With DFT (r2SCAN), we obtain for SrBiVO5 (P-1, no. 2) (T = 300 K) a lattice thermal conductivity of 2.6 W/(m·K), a phonon thermal conductivity of the isotopically pure crystal of 2.6 W/(m·K), a lattice thermal conductivity at a grain size of 100 nm of 2.0 W/(m·K), a phononic thermal diffusivity of 1.2 mm²/s, a C_V of 2.05 MJ/(m³ K) and a heat-capacity-weighted anharmonic phonon linewidth as a percentage of frequency of 3.3. Calculations on ordered Cd0.5Zn0.5GeAs2 (I-4, no. 82) (T = 300 K) with DFT (r2SCAN) yield a lattice thermal conductivity of 10 W/(m·K), a phonon thermal conductivity of the isotopically pure crystal of 10 W/(m·K), a lattice thermal conductivity at a grain size of 100 nm of 4.1 W/(m·K), a phononic thermal diffusivity of 6.3 mm²/s, a C_V of 1.63 MJ/(m³ K) and a heat-capacity-weighted anharmonic phonon linewidth as a percentage of frequency of 1.0. With DFT (r2SCAN), we obtain for ordered ZnSe0.75S0.25 (P-43m, no. 215) (T = 300 K) a lattice thermal conductivity of 17 W/(m·K), a phonon thermal conductivity of the isotopically pure crystal of 18 W/(m·K), a lattice thermal conductivity at a grain size of 100 nm of 6.5 W/(m·K), a phononic thermal diffusivity of 9.6 mm²/s, a C_V of 1.77 MJ/(m³ K) and a heat-capacity-weighted anharmonic phonon linewidth as a percentage of frequency of 1.3. Calculations on tricalcium disilicate (Ima2, no. 46) (T = 600 K) with DFT (r2SCAN) yield an a-axis lattice thermal conductivity of 1.5 W/(m·K), a κ_ph ∥ b of 1.6 W/(m·K) and a phonon thermal conductivity parallel to c of 1.6 W/(m·K). Calculations on double perovskite calcium magnesium tungstate (T = 600 K) with DFT (r2SCAN) yield a lattice thermal conductivity of 2.8 W/(m·K), a phonon thermal conductivity of the isotopically pure crystal of 2.8 W/(m·K), a lattice thermal conductivity at a grain size of 100 nm of 2.4 W/(m·K), a phononic thermal diffusivity of 0.83 mm²/s, a C_V of 3.32 MJ/(m³ K) and a heat-capacity-weighted anharmonic phonon linewidth as a percentage of frequency of 5.0. Calculations on Hf2ON2 (I4/mmm, no. 139) (T = 600 K) with DFT (r2SCAN) yield a lattice thermal conductivity of 12 W/(m·K), a phonon thermal conductivity of the isotopically pure crystal of 12 W/(m·K), a lattice thermal conductivity at a grain size of 100 nm of 7.5 W/(m·K), a phononic thermal diffusivity of 5.4 mm²/s, a C_V of 2.20 MJ/(m³ K) and a heat-capacity-weighted anharmonic phonon linewidth as a percentage of frequency of 3.1. Calculations on Ca3Ni3PdO8 (R-3m, no. 166) (T = 300 K) with r2SCAN+U yield an a-axis lattice thermal conductivity of 9.2 W/(m·K), a κ_ph ∥ b of 9.2 W/(m·K) and a phonon thermal conductivity parallel to c of 10 W/(m·K). With DFT (r2SCAN), we obtain for Sr7Os4O19 (C2/m, no. 12) (T = 600 K) a lattice thermal conductivity of 1.2 W/(m·K), a phonon thermal conductivity of the isotopically pure crystal of 1.2 W/(m·K), a lattice thermal conductivity at a grain size of 100 nm of 1.1 W/(m·K), a phononic thermal diffusivity of 0.40 mm²/s, a C_V of 2.99 MJ/(m³ K) and a heat-capacity-weighted anharmonic phonon linewidth as a percentage of frequency of 6.7. Calculations on vanadium trifluoride oxide (Pc, no. 7) (T = 300 K) with r2SCAN+rVV10 yield an a-axis lattice thermal conductivity of 1.1 W/(m·K), a κ_ph ∥ b of 1.6 W/(m·K) and a phonon thermal conductivity parallel to c of 2.2 W/(m·K). With DFT (r2SCAN), we obtain for ordered NiGe0.125Si0.875 (P-1, no. 2) (T = 300 K) (remark: metallic, and in good metals electrons carry most of the heat; the lattice part leaves out scattering by electrons, so may be too high) an a-axis lattice thermal conductivity of 7.7 W/(m·K), a κ_ph ∥ b of 7.5 W/(m·K) and a phonon thermal conductivity parallel to c of 7.3 W/(m·K). Calculations on ordered Mg0.75Zn0.25O (Cmmm, no. 65) (T = 600 K) with DFT (r2SCAN) yield an a-axis lattice thermal conductivity of 8.6 W/(m·K), a κ_ph ∥ b of 7.8 W/(m·K) and a phonon thermal conductivity parallel to c of 10 W/(m·K). With DFT (r2SCAN), we obtain for half-Heusler ScNiBi (F-43m) (at 300 K) a lattice thermal conductivity of 11 W/(m·K), a phonon thermal conductivity of the isotopically pure crystal of 11 W/(m·K), a lattice thermal conductivity at a grain size of 100 nm of 6.4 W/(m·K), a phononic thermal diffusivity of 5.8 mm²/s, a C_V of 1.96 MJ/(m³ K) and a heat-capacity-weighted anharmonic phonon linewidth as a percentage of frequency of 0.51.